crystal; space group; case; method; result
Hf2Ge; I4/mcm, tetragonal; -; GGA-PBEsol; lowest optical phonon at the zone centre (negative if imaginary) 94.70 cm⁻¹
TlCdCsCl6; P312, trigonal; +1.5% biaxial strain in the (0001) plane, other dimensions held; r²SCAN; "lowest optical phonon at the zone centre (negative if imaginary) 41.60 cm⁻¹; mean electronic relative permittivity 2.723; long-wavelength refractive index (mean over directions) 1.650"
Pd2Cd5Au; Cmmm; -; GGA-PBEsol; lowest optical phonon at the zone centre (negative if imaginary) 38.64 cm⁻¹
WC-type MoN; P-6m2; -; vdW-DF2; lowest optical phonon at the zone centre (negative if imaginary) 417.5 cm⁻¹
InHgRbBr6; P312, trigonal; on the lattice of CsHgInBr6; GGA-PBEsol; "lowest optical phonon at the zone centre (negative if imaginary) 27.38 cm⁻¹; mean electronic relative permittivity 3.367; long-wavelength refractive index (mean over directions) 1.835"
ScY2Ga2N5; R3m; on the lattice of ScIn2Ga2N5; r²SCAN; lowest optical phonon at the zone centre (negative if imaginary) -43.01 cm⁻¹
PtSnTiS6; R3, rhombohedral; -; rVV10; lowest optical phonon at the zone centre (negative if imaginary) 29.07 cm⁻¹
Ga12Ru3Fe; Amm2, orthorhombic; -; r²SCAN; lowest optical phonon at the zone centre (negative if imaginary) 66.68 cm⁻¹
AuAg2Cs3Cl6; C2/m, monoclinic; -; GGA-PBEsol; "lowest optical phonon at the zone centre (negative if imaginary) 14.05 cm⁻¹; mean electronic relative permittivity 2.242; long-wavelength refractive index (mean over directions) 1.497"
Cd3Ir2Fe; P4/mmm, tetragonal; on the lattice of FeIr2Al3; GGA-PBEsol; lowest optical phonon at the zone centre (negative if imaginary) 121.7 cm⁻¹
BiBaPO6; P312, trigonal; -; r2SCAN+D3(BJ)-ATM; "lowest optical phonon at the zone centre (negative if imaginary) 95.29 cm⁻¹; mean electronic relative permittivity 3.945; long-wavelength refractive index (mean over directions) 1.986; birefringence (extraordinary less ordinary index) -0.340"
Sn5ZrN8; R-3m, rhombohedral; -; PET-MAD-S 1.6+D3(BJ) (machine-learned potential); "lowest optical phonon at the zone centre (negative if imaginary) 100.9 cm⁻¹; mean lattice thermal conductivity at 300 K 32.43 W/(m K); lattice thermal conductivity across the c axis at 300 K 31.02 W/(m K); lattice thermal conductivity along the c axis at 300 K 35.26 W/(m K); mean lattice thermal conductivity at 300 K with a single isotope of each element 34.32 W/(m K)"